Simulation summary

a-InGaZnO4 (low density, 5.53 g/cc), O atom (bonded to 1 In, 1 Ga and 1 Zn at 1.85 to 2.17 Å), quenched, defect-free, sample ID 1
functional: r²SCAN
remark: such values missed their lab check; a learned potential made the glass
nuclear quadrupole coupling constant C_Q of ¹⁷O: 3.82 MHz
ηQ: 0.42